DFT results

Vacancy-assisted gallium migration in TaN (tantalum nitride) [P6̄2m] (Ta-site species + V_Ta pair, chemical-potential range cut off by elemental precipitation or spontaneous vacancies, stability against other compounds not imposed) was studied in r2SCAN meta-GGA (remark: this method missed its lab check; may not be converged with the cell's size; diffusion in real samples may be far faster), where its Ea for diffusion, equilibrium cv, Ta-rich equals 7.32 eV and its Ea for diffusion, equilibrium cv, N-rich equals 4.62 eV.
the oxidative addition NiCl₂(g) + HI(g) → NiHCl₂I(g) was studied in ωB97X-D3(BJ) (remark: spin-contaminated; a species has a lower, rearranged form), where its ΔS_rxn at 298 K and 1 bar equals -122.8 J/(mol K) and its change in zero-point energy on reaction equals 4.8 kJ mol⁻¹.
Within r2SCAN+rVV10, GeH4 adsorbed on fluorinated bixbyite In2O3(111), with 3.4 bridging F per nm² (coverage 0.56 per nm², intact) (remark: at best metastable, as a reacted form is lower in r2SCAN+rVV10) is found to have a net charge of the adsorbed species by Bader partitioning of 0.06 e and an adsorbate-induced shift of the vacuum level of -0.31 eV.
Within r2SCAN meta-GGA, Mn substitutionals on Si sites at the (101) TB in C54 TiSi₂ (1.24 at./nm² of solute, a < b < c) is found to have a nearest-neighbour Mn–Si spacing (minimum) of 2.48 angstrom, a nearest-neighbour Mn–Ti spacing (minimum) of 2.67 angstrom, a Bader-analysis charge state of the manganese solute (negative = electrons gained) of 0.15 e, a change in grain boundary normal expansion with respect to the clean boundary of 0.03 angstrom and a magnetic moment at the Mn solute site of 3.29 μB.
Within r2SCAN + T-matrix and Boltzmann transport, a Feᵢ center in beta-N₄Si₃ (q = +2, 4 unpaired e⁻, directional avg., excl. free-carrier scattering) (remark: this method missed its lab check on dopants that give free carriers; the defect's scattering is probably a little low; leaves out scattering by the defect's spin or reorientation; this method makes the pure crystal's conductivity far too high; rough, as an atom is too loosely held to be harmonic) is found to have a κL at 300 K with 1 × 10¹⁷ defects/cm³ of 205 W/mK, a lattice thermal conductivity (LTC) with 1 × 10^18 defects/cm^3 at T = 300 K of 203 W/mK, a lattice thermal conductivity κl (300 K, 1e19 defects/cm³) of 190 W/mK, a lattice thermal conductivity at 300 K for a defect concentration of 1 × 10²⁰ cm⁻³ of 134 W/mK and a lattice thermal conductivity κL (300 K, 1e21 defects/cm³) of 49.4 W/mK.
Within HSE06 ΔSCF on r2SCAN geometries, a Ga atom (with a share of the trapped electrons; neighbours O at 1.85, 1.86 and 1.90 Å; nearest metal Ga at 2.39 Å; 3.2 Å from the defect) at interstitial H (charge -1; as a hydroxyl; nearest metals Ga at 2.5 Å, Ga at 2.5 Å, Ga at 2.5 Å, Zn at 2.6 Å and Ga at 3.2 Å) in amorphous ternary oxide containing gallium and zinc in a mole ratio of 5 to 1 (remark: not checked against measurements; a learned potential made the glass; metals trap two of the electrons; without the cell's charged background, about 0.2 eV higher per unit of positive charge) is found to have a ΔBE(Ga 2p) relative to the Ga mean in the defect-free film of -0.82 eV.
Within rev-vdW-DF2, the step with initial state cyclo[C(O)CCCHCHCH]* and final state CCCHCHCHCO* on Ir (100) (remark: this method missed its lab check) is found to have a transition-state energy relative to the adsorbed reactant of 0.74 eV.
An F atom (bonded to Si of the surface; one of 3 alike) of reacted ClF3 (split into Cl (on Si) and 3 × F (on Si)) on H-terminated Si(110) (one H per top-layer Si atom) (surface coverage 0.80 nm⁻²) was studied in r2SCAN ΔSCF on r2SCAN+rVV10 geometries (remark: other products may be lower), where its EB(F 1s) (adsorbate-free surface E_vac = 0, calibrated to one experimental line) equals 691.23 eV.
Within DFT (PBEsol), W transport along the (101̄2)/[12̄10] symmetric tilt grain boundary in hexagonal close-packed Ru (remark: the same calculation in r2SCAN missed its lab check) is found to have a segregation energy from the Ru lattice interior, most stable bulk site as reference (negative = stable segregation) of -0.25 eV.
interstitial hydrogen near the 4H-SiC(11̄00)/SiO₂ interface (within amorphous SiO₂, 5.6 Å off interface 2, attached to 1 O in charge state q = +1, to 1 O in charge state q = -1) was studied in HSE06 hybrid DFT (remark: one site in one model; the H stays a proton, with its electrons on the stack's own atoms), where its net spin magnetic moment in charge state 0 equals 1 μB, its minimum bond length at the H atom (H–O bond), charge state 0 equals 0.959 angstrom, its atomic charge of H in the intrinsic atomic orbital basis, charge state 0 equals 0.41 e and its largest atomic Hirshfeld spin population, on Si, charge state 0 equals 0.61 μB.
Within r2SCAN+rVV10, the reaction P-O + HBr → P-Br + H-O of one molecule with one P-O bond in BPSG (Si₂₈B₆P₄O₇₅ model, Si:B:P = 14:3:2) (at one 1.58 Å bond picked for a low transition state and for a low product, with the attacked P bonded to 4 O, and the leaving O to 1 P and 1 Si at an angle of 137° to the bond, before the molecule comes) (remark: the glass is a bond-switching model) is found to have a Bader charge on the attacked P atom of 3.76 e and a Bader charge of the leaving oxygen of -1.59 e.
An Os_{Al} center in 2H-AlN (charge +2, spin 1/2, about Cs symmetry, nucleus: Al with 4 N at 1.85 to 1.97 Å, 3.15 Å from the atom with the most spin, mean of 2 alike) was studied in PBEsol on HSE06 geometries, where its aluminum-27 nuclear quadrupole coupling eQV_zz/h equals 9.24 MHz and its spin-up minus spin-down electron count in the atom's Voronoi cell equals 0.010 electrons.